initially bare TiN(100) surface with N replaced by 3 F (1.4 per nm²), recoil ejection of TiF2 from the surface, 9.158 eV outward normal kick, whole TiF$_{2}$ moiety with shared ligands, anchored by 4 Ti-N and 4 F-Ti bonds, Ti 1.79 Å below the highest atom, 0.71 nm² cell, 0 K, 1 trajectory by r2SCAN molecular dynamics -> greatest force pulling the TiF2 back 4.40 eV/Å, rise of the TiF2 at the greatest force 1.18 Å, angle of its flight from the normal (as the TiF2 comes clear) 44 degrees, kinetic energy of its lateral motion (as the TiF2 comes clear) 0.66 eV, kinetic energy of its rotation and vibration (as the TiF2 comes clear) 0.24 eV, kinetic energy of the slab (as the TiF2 comes clear) 0.83 eV